Q: What does PBEsol give for Rb2SrSnTe4 (I-42m, no. 121)?
A: The electron effective mass is 0.36 electron masses.